We ran r2SCAN meta-GGA on Co2Ga (Pnma) and found that its mean Bader basin volume (Co) is 11.7 Å³ and its mean Bader basin volume (Ga) is 12.3 Å³.